- HfSr2O4 (P4_2/ncm, no. 138), rubidium replacing strontium: r²SCAN, against HSE06's band edges defect's acceptor level, above the valence-band top 1.22 eV, defect's deepest level, from the nearer band edge 1.22 eV, peak of the defect's emission 2.78 eV, defect's classical barrier to capture 1.36 eV
- (102) ordered CdTe0.25Se0.75 surface (I-42m, no. 121): DFT-r2SCAN ionization energy 5.82 eV